crystal; space group; theory; magnetic moment [μ_B/atom]
Br6NaO2U2; Immm, orthorhombic; r2SCAN+rVV10; 0.00
F6LiP; P4_2nm, tetragonal; r²SCAN; 0.00